Compound	Symmetry	System	Functional	Remark	Result
Mn substituting for Al at the Σ3 (112)[1-10] symmetric tilt grain boundary in CsCl-type RuAl	-	1.15 solute atoms per nm²	DFT (r2SCAN)	not checked against measurements	E_seg at the most stable site vs. the same site type in bulk RuAl (negative if bound) -0.11 eV
the aqueous cleavage of the Ga-P bond of Ga(OH)2(H2O)-PH2 (a cluster model of GaP) by HCl	-	3 further explicit waters, etchant at 1 mol/L, its parts already together, a path on which the metal first binds the new group	LC-ωPBE-D3(BJ)/SMD//B3LYP-D4	this method missed its lab check; in ωB97M-V/SMD it lies below a neighboring minimum, so is no barrier from that side; includes the metal's uptake of water; the metal may hold too few waters	free energy at 25 °C of the third activated complex (cleavage of the Ga-P bond) with the separated reactants taken as zero -37.5 kJ/mol
dissociation of adsorbed SiH3SiH2 to adsorbed SiH3 and SiH2 on Sc/Si-terminated ScSi(010) (c < a < b setting)	-	-	r2SCAN+rVV10//rev-vdW-DF2	the same calculation in rev-vdW-DF2 missed its lab check	activation barrier relative to the adsorbed reactant 0.70 eV
the reaction Ta(NH)Cl4* → Ta(NH)Cl3* + Cl* on N-terminated ε-TaN(10-11)	-	-	r2SCAN+rVV10//rev-vdW-DF2	this method puts whole depositions too far uphill; a bond is so stretched that an adsorbate may be little more than its pieces	reaction energy relative to isolated adsorbed species, without coadsorbate interactions -1.37 eV
one Pb atom on free-standing monolayer h-BN with a single B vacancy	-	-	r2SCAN+rVV10	this method missed its lab check	−ΔE_ads at the most stable site, relative to the free atom 6.30 eV; energy at the penetration transition state, referenced to the free atom -1.60 eV; most favorable site energy measured from bulk lead -3.20 eV; energy change on moving one Pb atom from the bulk to the transition state for crossing the sheet 1.50 eV; energy at the most stable site relative to an adatom on the pristine sheet -5.77 eV; ΔETS for passing through the sheet (ref. adatom on pristine sheet) -1.07 eV
Ru(CH2C(CH)CH2)(CO)3 adsorbate on the Ru(10-15) slab	-	-	optB88-vdW//rev-vdW-DF2	the same calculation in rev-vdW-DF2 missed its lab check; some starts fell apart, so it may be short-lived	ΔE_form (ref. Ru(s), CH4(g), H2O(g), H2(g)) 5.34 eV
CH3N(CH2)CH2CN(CH3)CH3 adsorbed on the Ni(111) surface	-	-	rev-vdW-DF2	-	q_ads (Bader) -0.40 e; work-function difference between the surface with and without the adsorbate, one adsorbate per 0.85 nm² -1.85 eV; top harmonic vibrational frequency of the adsorbed species 3013 cm-1
nickel monoaluminide (NiAl)	Pm-3m	platinum substituting for nickel, rich limits set by the pure elements or spontaneous vacancies, ignoring other compounds	optB86b-vdW on r2SCAN geometries	not checked against measurements	Pt impurity formation energy in the Ni-rich limit, referenced to bulk Pt -0.47 eV; Pt impurity formation energy in the Al-rich limit, referenced to bulk Pt -1.53 eV
rutile TiO2 with 2 Ga for Ti and 1 O vacancy in 8 formula units	-	lowest arrangement found, (110) film clamped to the lattice of SnO2, space group P1, the ideal rutile cell's axes a ≤ b	DFT-LDA	the same calculation in PBEsol on the r2SCAN+rVV10 structure missed its lab check; for one orientation of the dopants	ion-clamped dielectric constant in the a direction 5.77; high-frequency dielectric constant along b 5.91; optical-frequency dielectric constant for E ∥ c 6.42
gaseous TaHCl3	-	name: trichlorohydridotantalum	B2GP-PLYP-D3(BJ)//ωB97X-D3(BJ)	not checked against measurements	ionisation energy (vertical) 7.62 eV; AIE 7.26 eV; vertical electron affinity 1.29 eV; AEA 1.57 eV; VDE (anion) 1.94 eV
lithium–sulfur neutral-atom pair in isolation	-	lowest electronic state found, the interaction energy over the bare nuclei's repulsion	scalar-relativistic r2SCAN	not checked against measurements	V(r)/[Z₁Z₂e²/(4πε₀r)] at a separation of 0.6 Å 0.0800; V(r)/[Z₁Z₂e²/(4πε₀r)] at a separation of 0.7 Å 0.0567; V(r)/[Z₁Z₂e²/(4πε₀r)] at a separation of 0.8 Å 0.0419; V(r)/[Z₁Z₂e²/(4πε₀r)] at a separation of 0.9 Å 0.0321; V(r)/[Z₁Z₂e²/(4πε₀r)] at a separation of 1 Å 0.0247; V(r)/[Z₁Z₂e²/(4πε₀r)] at a separation of 1.1 Å 0.0181
amorphous indium gallium zinc oxide with an atomic ratio of In:Ga:Zn = 5:1:3	-	Zn atom (bonded to 4 O; 3.59 Å from the defect) at an O vacancy (charge 0; the missing O was bonded to 2 In, 1 Ga and 1 Zn; nearest metals In at 1.6 Å, In at 2.0 Å, Zn at 2.5 Å, Ga at 2.8 Å and Zn at 3.6 Å)	HSE06 on r2SCAN geometries	such values missed their lab check; a learned potential made the glass	electric quadrupole interaction constant C_Q(⁶⁷Zn) 14.0 MHz
HF + GeHF2(GeH3) → GeHF3 + GeH4 (in water)	-	undissociated molecules at 1 mol/L in pure water, no explicit solvent	r2SCAN-D4/SMD//B3LYP-D4	checked against only a few measurements; the continuum hydrates HF too weakly	change in Gibbs energy on reaction at 25 °C -31.0 kJ/mol
gas-phase reaction CH3C(O)NCH2 → CH2CO + CH2NH	-	-	ωB97M-V//PBE0-D3(BJ)	not checked against measurements	enthalpy of reaction at 298 K 117.0 kJ/mol
layered hexagonal (held flat) AlN with Mg on 16.7% of the cation sites and Ta on 8.33% of the cation sites	-	clamped to the wurtzite phase's (0001) plane at -1% biaxial strain, one quasi-random Al36Mg8Ta4N48 cell	DFT (PBEsol)	not checked against measurements	relative energy with respect to the wurtzite film 357.0 meV per formula unit
melt-quenched amorphous InGaZnO4 (quench rate 3 K/ps)	-	O atom (bonded to 2 Ga and 2 Zn; to 1 Ga and 2 Zn without the defect; 2.33 Å from the defect) at an O vacancy holding one H (charge +1; as H on metal; the missing O was bonded to 2 Ga and 2 Zn; nearest metals Zn at 1.6 Å, Zn at 2.2 Å, Ga at 2.3 Å, Ga at 2.6 Å and Ga at 3.5 Å)	DFT (r2SCAN)	not checked against measurements; a learned potential made the glass; without the cell's charged background, about 0.2 eV higher per unit of positive charge; with the core hole its sign may differ	O 1s BE shift (initial state only) vs. mean O BE of the defect-free film 0.16 eV; initial-state chemical shift of the O 1s XPS binding energy from the same atom's defect-free value 0.51 eV
the reaction SiClOC(CH3)(CHC(CH3)(O))* → acac* + SiCl* on Ni/Si-terminated NiSi(111)	-	acac: acetylacetonate	harmonic transition-state theory on r2SCAN+rVV10//rev-vdW-DF2	the same calculation in rev-vdW-DF2 missed its lab check on barriers; the barrier may be too low, as DFT didn't follow the whole path	200 °C forward rate constant, log10(k/s⁻¹) 6.6; 300 °C forward rate constant, log10(k/s⁻¹) 7.9; 400 °C forward rate constant, log10(k/s⁻¹) 8.9; log10(k_rev/s⁻¹) at 300 °C, per site at unit coverages 1.4
Nb	Im-3m	Be on Nb's site at the coherent twin boundary on (112), after sliding sideways from the ideal structure	RPBE on r2SCAN geometries	not checked against measurements; the reference site may not be converged	segregation energy at the site closest to the fault plane (negative = bound) -0.122 eV
amorphous SiO2 with 4.1 OH per nm²	-	reaction O-H* + AlMe2(OiPr) → O-AlMe(OiPr)* + CH4 (AlMe2(OiPr) = isopropoxodimethylaluminium), 1.45 nm² cell	ωB97M-V//r2SCAN+rVV10	r2SCAN+rVV10 missed its lab check on barriers; one patch of a glass that a learned potential made; the slab has a lower form	ΔE‡ relative to the separated reactants -0.94 eV
zinc(II) oxide (ZnO)	-	germanium substituting for zinc	r2SCAN with HSE06 band edges + a hydrogenic model with r2SCAN's band mass	the host's gap may be too narrow	charge-state transition level (2+/+) referenced to the VBM 2.41 eV; charge-state transition level (2+/+) under the CBM 0.13 eV; charge-state transition level (+/0) referenced to the VBM 2.51 eV; charge-state transition level (+/0) under the CBM 0.03 eV
TiN(111), with a full layer of O in the places of the next N, after adsorbing 9.7 Cl per nm²	-	0.93 nm² cell	r2SCAN+rVV10	a rebuilt layer, which a real surface needn't reach; from a provisional projection	bond-averaged ICOHP before surface treatment for the retained back bonds to oxygen of a raised surface titanium atom binding 3 added Cl -4.21 eV; ICOHP_avg of retained Ti–O back bonds following the modification step (lifted surface Ti coordinated by 3 introduced Cl) -5.73 eV
amorphous Ta2O5 network	-	reaction Ta-O + NH3 → Ta-NH2 + H-O of one molecule with one Ta-O bond, at one 2.04 Å bond picked for a low transition state, with the attacked Ta bonded to 6 O, and the leaving O to 2 Ta at an angle of 110° to the bond, in the product	r2SCAN+rVV10	a learned potential made the glass; other bonds change too; the attacked bond doesn't fully break	d(Ta–O) between the attacked and leaving atoms 2.16 Å; r(Ta_attacked–N_molecule) 2.45 Å; distance between the attacking molecule's nitrogen and the transferring hydrogen 2.99 Å; distance between the leaving-group oxygen and the transferring hydrogen 0.97 Å
iron–iodine neutral-atom pair in isolation	-	lowest electronic state found, spin-unrestricted	scalar-relativistic MP2	less sure, as one determinant describes the pair poorly; unlike r2SCAN's	number of spin-up minus spin-down electrons with the atoms 2.2 Å apart 5
substrate-free HfO2 film 8 cation layers thick, cut parallel to the (-101) plane of the monoclinic P21/c crystal	-	with 3 HF taken up on each face per 35 Å² cell	r2SCAN+rVV10	not checked against measurements	average bond length of surface OH bridging 3 metal atoms 2.24 Å; mean QTAIM charge of surface OH with 3 nearest-neighbour cations -0.66 e; mean d(M–H2O) for surface H2O bonded to 1 cation 2.22 Å; mean QTAIM charge of surface H2O with 1 nearest-neighbour cation 0.05 e
H/Si(100)-(2×1) (1 ML, one H per dimer atom)	-	surface Si atom (bonded to H and 2 Si, and to Si of the adsorbate; 0.1 Å above the adsorbate-free surface's top heavy atom; one of 2 alike) beside reacted SiF2 (inserted into a surface Si-Si bond), coverage 0.85 per nm²	r2SCAN ΔSCF on r2SCAN+rVV10 geometries	its lab check passed, but had no case like this; other products may be lower	BE(Si 2p3/2) relative to E_vac of the surface prior to adsorption (single-line experimental calibration) 104.10 eV; Si 2p3/2 binding energy shift relative to the substrate peak 0.25 eV; Si 2p3/2 BE shift from the substrate line (initial-state part only) -0.13 eV; core-hole screening contribution to the Si 2p3/2 BE shift relative to the substrate signal 0.38 eV
Hf_S defect in a free-standing 1T-HfS2 monolayer	-	-	r2SCAN+rVV10	such values missed their lab check	charge-state transition level (0/−) referenced to the VBM 1.70 eV; charge-state transition level (0/−) under the CBM -0.08 eV; vacuum-aligned ε(0/-1) -5.01 eV; charge-state transition level (−/2−) referenced to the VBM 2.15 eV; charge-state transition level (−/2−) under the CBM -0.53 eV; vacuum-aligned ε(-1/-2) -4.56 eV
reaction Mo((CH3)3CN)2(N(CH3)2)2(g) + 14 N2H4(g) → Mo(s) + HN(CH3)2(g) + CH3NCH2(g) + 8 HCN(g) + 22 NH3(g)	-	-	ωB97M(2) with measured sublimation enthalpies	the same calculation in ωB97M-V missed its lab check	heat of reaction at 298 K (ΔH) -11.37 eV
gas-phase dissociative electron attachment e⁻ + HfI(NMe2)3 → HfI(NMe2)2 + NMe2⁻	-	-	r2SCAN-D4//ωB97X-D3(BJ)	not checked against measurements	thermodynamic threshold energy at 0 K 3.63 eV
Sc-doped polar orthorhombic (Pca2_1) ZrO2 with Sc on 6.25% of cation sites, compensating vacancies on 1.56% and uncompensated vacancies on 1.56% of the O sites	-	stress-free, one quasi-random Zr30Sc2O62 cell, single domain, axis 1 the long one and 3 along the polarization as counted from fluorite	DFT-LDA	not checked against measurements	piezoelectric modulus d33 -4.1 pm/V; piezoelectric modulus d31 0.7 pm/V; piezoelectric modulus d32 -2.7 pm/V; piezoelectric modulus d15 -1.0 pm/V; piezoelectric modulus d24 11.1 pm/V; clamped-film piezoelectric coefficient d33,f along c -4.85 pm/V
W substituting for Rh at the Σ3 (111)[1-10] symmetric tilt grain boundary in RhAl with the CsCl structure	-	most stable site, one solute atom per 0.61 nm²	DFT (r2SCAN)	-	d_min(W-Al) at the W solute 2.72 Å; d_min(W-Rh) at the W solute 3.12 Å; Hirshfeld magnetic moment of the W solute 0.00 μB; volume of the Voronoi polyhedron around the W solute 16.4 Å^3
osmium (Os)	P6_3/mmc	free-standing (10-10) nanofilm (thickness 1.19 nm), 10 atomic layers, both faces Os-terminated and cut 0.79 Å above the next layer, 300 K, current along [1-210], by projection on atomic spheres	DFT (r2SCAN)	magnetic here, unlike the bulk, perhaps spuriously; functionals differ widely on its moments	proportion of the total ballistic conductance G_bal in atomic plane 1, counting from the top 13.3 %; proportion of the total ballistic conductance G_bal in atomic plane 2, counting from the top 10.4 %; proportion of the total ballistic conductance G_bal in atomic plane 3, counting from the top 9.2 %; proportion of the total ballistic conductance G_bal in atomic plane 4, counting from the top 8.2 %; proportion of the total ballistic conductance G_bal in atomic plane 5, counting from the top 8.9 %
clean Co(0001)	-	surface Co atom (bonded to 9 Co, and to 2 C of the adsorbate; 0.2 Å above the adsorbate-free surface's top heavy atom) beside reacted AlEt3 (split into C4H10Al (on Co) and C2H5 (on Co)), coverage 1.19 per nm²	RPBE ΔSCF on r2SCAN+rVV10 geometries	its lab check passed, but had no case like this; its calibration, in a metal, may not carry over; other products may be lower; about the mean of a spin-split line	binding energy Eb of the cobalt 2p3/2 level with respect to the Fermi energy after calibration to one experimental line 778.17 eV